Computed values

orthorhombic BiSbSe2S2 [Cmc21]
functional: HSE06
computed band gap: 1.30 eV

monoclinic nickel diphosphide (100) surface [C2/c]
functional: RPBE
adsorption energy of COOH by RPBE: 0.10 eV
adsorption energy of HCOO by RPBE: 0.07 eV
adsorption energy of COOH less that of HCOO by RPBE: 0.03 eV

Rh3CuH [P-3m1]
functional: r²SCAN
remark: the magnetic order is undecided
magnetic moment: 0.11 μB/atom

monoclinic Hg2Zn2Se3S [Pc]
functional: r2SCAN+rVV10
formation energy: -0.53 eV/atom